| compound | symmetry | case | functional | least direct gap by G0W0 from r2SCAN [eV] | excess of the least direct gap over the band gap by G0W0 from r2SCAN [eV] |
|---|---|---|---|---|---|
| SrTa₄O₁₁ | No. 182 | start: r²SCAN | G0W0 from r2SCAN | 5.54 | 0.12 |
| Cs₂SiP₂ | No. 72 | start: r²SCAN | G0W0 from r2SCAN | 2.91 | 0.34 |
| SrTiSiO5 | C2/c | - | G0W0 from r2SCAN | 5.31 | 0.11 |
| In2(NO2)Cl5 | Amm2 | start: r²SCAN | G0W0 from r2SCAN | 5.07 | 0.04 |